Within r2SCAN+D4, Br2 O1 (space group #141) is found to have a ⁷⁹Br NQR frequency of 490.7 MHz.
Br3 Cl4 Ga1 Te1 (space group #198) was studied in r2SCAN+D4, where its ⁷⁹Br NQR frequency equals 238.4 MHz.